Simulation summary

[HSE06] Sr2Fe3O6Se (I-42m, tetragonal): net moment = 0.0 μB/atom
[r²SCAN+rVV10] ordered MoTe1.5Se0.5 (P3m1, trigonal): net moment = 0.0 μB/atom
[r²SCAN+rVV10] ZrCO4 (C2, monoclinic): net moment = 0.0 μB/atom
[r²SCAN] defect pyrochlore TlTaO3: net moment = 0.0 μB/atom
[r²SCAN] LaMgNiN3 (P-1): net moment = 0.0 μB/atom
[r²SCAN] MgAl2O4 (Cmcm): net moment = 0.0 μB/atom
[r²SCAN+rVV10] Ta3Al3Bi4 (P3m1): net moment = 0.0 μB/atom
[r²SCAN+U] LuCuMn2O4 (P-3m1, trigonal): net moment = 0.0 μB/atom
[r²SCAN+rVV10] B8 FeO (P63/mmc): net moment = 0.0 μB/atom
[HSE06] Cu3O2(O2) (P-1, triclinic): net moment = 0.0 μB/atom
[r²SCAN] CaAg2WS4 (Pma2, orthorhombic): net moment = 0.0 μB/atom
[r²SCAN+rVV10] Cr2InAs3 (P-3m1, trigonal): net moment = 0.0 μB/atom